DFT results

Calculations on an unsupported nanowire of diameter 1.58 nm with its axis along [100], made of PtAl (P2_13, no. 198) (66 atoms per unit cell, composition Al33Pt33) with r²SCAN (remark: not checked against measurements) yield an E − E_bulk per atom at 0 K of 0.423 eV atom⁻¹ and an effective surface energy γ_eff at 0 K (excess energy per nominal area) of 1.85 J/m2.